Computed values

ordered Cd<sub>0.5</sub>Mg<sub>0.5</sub>Se<sub>0.25</sub>Te<sub>0.75</sub> (No. 160) / r2SCAN / ΔH<sub>f</sub>: -0.85 eV/atom
ordered Zr<sub>1.5</sub>Ti<sub>0.5</sub>VC<sub>3</sub> (No. 156) / r2SCAN+SOC / ΔH<sub>f</sub>: -0.79 eV/atom
GaAl2B2P5 (R3m) / PBEsol / ΔH<sub>f</sub>: -0.25 eV/atom
Hf<sub>2</sub>ZrRh (No. 123) / rSCAN / ΔH<sub>f</sub>: -0.48 eV/atom
Y<sub>4</sub>Se<sub>3</sub>SCl<sub>4</sub> (No. 42) / rVV10 / ΔH<sub>f</sub>: -2.22 eV/atom
CaMgAl<sub>2</sub> (No. 225) / MS0 / ΔH<sub>f</sub>: -0.04 eV/atom
ordered LaZnGe<sub>0.5</sub>Sn<sub>0.5</sub> (No. 187) / AM05+SOC (remark: doubtful: it includes the strain energy of another functional's geometry) / ΔH<sub>f</sub>: -0.65 eV/atom
Cd3Te2Se (Cmc21) / PBEsol / ΔH<sub>f</sub>: -0.44 eV/atom
Li<sub>2</sub>TaBiO<sub>6</sub> (No. 146) / r2SCAN+rVV10 / ΔH<sub>f</sub>: -2.17 eV/atom
CSn3 (P3m1) / r2SCAN / ΔH<sub>f</sub>: 0.56 eV/atom
Cs<sub>3</sub>Tl<sub>2</sub>InO<sub>6</sub> (No. 12) / r2SCAN / ΔH<sub>f</sub>: -1.24 eV/atom
In<sub>6</sub>NP<sub>5</sub> (No. 156) / optB88-vdW (remark: doubtful: it includes the strain energy of another functional's geometry) / ΔH<sub>f</sub>: -0.12 eV/atom
Nb6PtAu (Pm-3) / LAK (remark: doubtful: it includes the strain energy of another functional's geometry) / ΔH<sub>f</sub>: -0.28 eV/atom
ordered LuIn<sub>0.5</sub>Ga<sub>0.5</sub>N<sub>2</sub> (No. 38) / LDA / ΔH<sub>f</sub>: -1.03 eV/atom
Zr<sub>2</sub>TaRu<sub>6</sub>In<sub>3</sub> (No. 65) / r2SCAN+SOC / ΔH<sub>f</sub>: -0.44 eV/atom
WNbC (P-3m1) / r2SCAN / ΔH<sub>f</sub>: -0.34 eV/atom
ordered Pb<sub>2</sub>Ge<sub>1.5</sub>Si<sub>1.5</sub> (No. 44) / HSE06 (remark: doubtful: it includes the strain energy of another functional's geometry) / ΔH<sub>f</sub>: 0.32 eV/atom
ordered Cd<sub>0.5</sub>Mg<sub>0.5</sub>S (No. 123) / PBEsol+SOC / ΔH<sub>f</sub>: -0.99 eV/atom
ZnWO4 (C2/c) / rVV10 / ΔH<sub>f</sub>: -2.07 eV/atom [experimental value: ZnWO4 (monoclinic, P2/c): formation enthalpy = -1273.8 kJ/mol (298 K)]
ScHfIrCu (No. 216) / r2SCAN / ΔH<sub>f</sub>: -0.69 eV/atom
ScRu<sub>2</sub>GeP (No. 107) / r2SCAN / ΔH<sub>f</sub>: -0.85 eV/atom
AgHfVO5 (C2/c) / LDA (remark: doubtful: it includes the strain energy of another functional's geometry) / ΔH<sub>f</sub>: -2.63 eV/atom
TiSiC<sub>2</sub> (No. 8) / PBEsol / ΔH<sub>f</sub>: -0.08 eV/atom
Li<sub>3</sub>Rh<sub>6</sub>Si<sub>2</sub>Ge (No. 71) / PBEsol / ΔH<sub>f</sub>: -0.80 eV/atom